Simulation summary

Task: estimate the DFT (r2SCAN) result for a Zn atom (bonded to 3 O; to 4 O without the defect; 2.80 Å from the defect) at an O vacancy (charge +2; the missing O was bonded to 4 Zn; nearest metals Zn at 2.3 Å, Zn at 2.7 Å, Zn at 2.8 Å, Zn at 3.4 Å and Zn at 3.7 Å) in amorphous Ga-Zn mixed oxide with a molar Ga-to-Zn ratio of 1:5 (remark: not checked against measurements; a learned potential made the glass; without the cell's charged background, about 0.2 eV higher per unit of positive charge; with the core hole its sign may differ).
Answer: initial-state Zn 1s core-level shift (CLS) from the mean Zn binding energy in the defect-free film 1.12 eV and defect-induced initial-state shift in the Zn 1s binding energy of the same atom 0.89 eV

Task: estimate the PBE0-D3(BJ)//ωB97X-D3(BJ) result for dissociative electron capture by gaseous NbO2Br to give NbO2 + Br⁻ (remark: not checked against measurements).
Answer: thermochemical threshold at 0 K 0.79 eV

Q: What does ωB97X-D3(BJ) give for the gas-phase oxidative addition W(CO)5 + SiH4 → WH(SiH3)(CO)5 (remark: the bond is only partly broken in the product)?
A: The ΔS_rxn at 298 K and 1 bar is -124.7 J/(mol K) and the zero-point vibrational energy contribution to the heat of reaction is 6.9 kJ/mol.

Q: What does LAK on r2SCAN geometries give for a Zn atom (with a share of the trapped electrons; neighbours O at 1.97, 2.09 and 2.11 Å; nearest metal Ga at 2.49 Å; 1.76 Å from the defect) at an O vacancy (charge 0; the missing O was bonded to 1 In, 1 Ga and 1 Zn; nearest metals Ga at 1.4 Å, Zn at 1.8 Å, In at 2.2 Å, Zn at 3.0 Å and In at 3.5 Å) in amorphous InGaZnO4 of low density (5.24 g/cm³) (remark: such values missed their lab check; a learned potential made the glass)?
A: The C_Q (e²qQ/h) of ⁶⁷Zn is 27.3 MHz and the EFG asymmetry parameter η is 0.72.

Q: What does B3LYP-D4/C-PCM give for the second transition state in the aqueous oxidation of the Ga-As bond of Ga(OH)2(H2O)-AsH2 (a cluster model of GaAs) by H2O2 (2 further explicit waters, etchant at 1 mol/L, multistep oxidation; at this point: Ga-O forms and Ga-As breaks)?
A: The length of the Ga–As bond to the leaving group is 2.565 Å, the imaginary-mode frequency νi (magnitude) is 80 cm⁻¹, the incipient Ga–O bond length is 2.840 Å and the ∠(incoming group···central atom–leaving group) is 175 °.

Task: estimate the r2SCAN-D4//ωB97X-D3(BJ) result for TaO2Br → TaOBr + O (gas phase) (remark: not checked against measurements; a ground state's spin is unsure).
Answer: bond dissociation energy at 0 K 7.05 eV

Q: What does LDA on r2SCAN+rVV10 geometries give for a CoAl(001)/BaTiO3(001)/CoAl(001) capacitor (P4mm film, Co-terminated electrodes) under short-circuit boundary conditions (17 cation layers, BaO-terminated, CsCl-type CoAl strained to match the film, abrupt interfaces, single domain) (remark: the same calculation in HSE06 missed its lab check; sensitive to spin; carriers spilled into the film in r2SCAN+rVV10, so barriers and fields reflect a pinned band edge, not the interface)?
A: The EC − EF at the interface that the polarisation points away from is 0.37 eV, the Schottky barrier for electrons ΦBn (P toward the contact) is -0.21 eV, the hole barrier height for polarization directed away from the interface is 1.39 eV and the Φp (P pointing toward the interface) is 1.97 eV.

Task: estimate the PBEsol ΔSCF on r2SCAN+rVV10 geometries result for a surface Ru atom (bonded to 9 Ru, and to I of the adsorbate; 1.2 Å below the adsorbate-free surface's top heavy atom; one of 5 alike) beside reacted SiI4 (split into ISi (on O and Ru) and 3 × I (on Ru)) on Ru(0001), with a quarter layer of O in hcp hollows (2×2) (coverage 0.99 per nm²) (remark: its lab check passed, but had no case like this; other products may be lower).
Answer: Fermi-referenced Ru 3d5/2 XPS binding energy calibrated to a single measured peak 279.64 eV and Ru 3d5/2 chemical shift referenced to the substrate's own Ru 3d5/2 line -0.35 eV

Q: What does DFT (PBEsol) give for substitutional Si on Co sites at the Σ11 (113)[1-10] symmetric tilt grain boundary of fluorite-type CoSi2 (boundary-plane supercell of 0.94 nm² containing one antisite atom) (remark: not checked against measurements; the antisite atom relaxes over 1 Å off that site)?
A: The segregation energy at the most stable site, relative to a substitutional site in bulk CoSi2 (negative = favorable segregation) is 0.02 eV.

Q: What does transition-state theory on r2SCAN+rVV10 give for a single ruthenium adatom on W(110) whose surface layer is a quarter Pb (remark: not checked against measurements; the adatom is metastable, as it's lower once it enters or rearranges the surface; the added element's arrangement is assumed; the prefactor is assumed, and may be tenfold off)?
A: The single-path rate of place exchange between adatom and surface atom at 25 °C is 2.1e-09 s⁻¹, the single-path rate of place exchange between adatom and surface atom at 100 °C is 3.3e-05 s⁻¹, the single-path rate of place exchange between adatom and surface atom at 250 °C is 1.9 s⁻¹ and the single-path rate of place exchange between adatom and surface atom at 400 °C is 860 s⁻¹.

Task: estimate the RPBE//rev-vdW-DF2 result for decomposition of adsorbed Mo(C2H4)F4 to adsorbed MoF4 and adsorbed C2H4 on the Mo(110) surface (remark: this method puts whole depositions too far uphill).
Answer: energy of reaction with all species adsorbed separately -0.47 eV

Task: estimate the DFT (r2SCAN) result for an O atom (bonded to 2 In and 1 Ga; to 2 In, 1 Ga and 1 Zn without the defect; 2.61 Å from the defect) at an O vacancy holding one H (charge -1; as H on metal; the missing O was bonded to 2 In, 1 Ga and 1 Zn; nearest metals Zn at 1.8 Å, In at 1.8 Å, Zn at 2.5 Å, In at 2.7 Å and In at 3.5 Å) in amorphous In-Ga-Zn oxide (In:Ga:Zn = 4:1:1) (remark: not checked against measurements; a learned potential made the glass; it may ionize in a larger cell; metals trap two of the electrons, and in HSE06 such forms are almost never as stable as charge +1; without the cell's charged background, about 0.2 eV higher per unit of positive charge; with the core hole its sign may differ).
Answer: initial-state O 1s core-level shift (CLS) from the mean O binding energy in the defect-free film 0.01 eV and defect-induced initial-state shift in the O 1s binding energy of the same atom -0.10 eV

Task: estimate the PBE0-D3(BJ)//ωB97X-D3(BJ) result for the gas-phase dissociation AsH2(NHMe) → AsH2 + NHMe (remark: not checked against measurements).
Answer: bond dissociation energy at 0 K 2.42 eV

Q: What does r2SCAN+rVV10 give for one He atom in low-density SiO2 glass (diffusion bottleneck in a single cell, its center 3.31 Å from the closest atom of the guest-free glass, closest contact d(He–O) = 3.30 Å) (remark: the glass is a bond-switching model; the top is approximate, as no saddle converged)?
A: The site-to-site jump distance across the barrier is 3.0 Å, the max. net displacement of a matrix atom in the diffusion jump is 0.1 Å, the activation energy for that single hop out of the shallower well (coarser computational settings) is 0.00 eV and the energy barrier for that single jump from its lower-energy side at coarser settings is 0.01 eV.

Q: What does RPBE//rev-vdW-DF2 give for the reaction IrCp(CO)2* + O* → Ir(CO)2* + cyclo[CH(O)CHCHCHCH]* on Ir(111) (remark: this method puts whole depositions too far uphill)?
A: The energy of reaction with all species adsorbed separately is -0.07 eV.

Task: estimate the rev-vdW-DF2 result for the reaction Al(CH3)3Cl* → Al(CH3)2Cl* + CH3* on Al/Sc-terminated Al3Sc(111) (remark: this method missed its lab check; an adsorbate has partly split).
Answer: activation energy from the adsorbed reactant 0.49 eV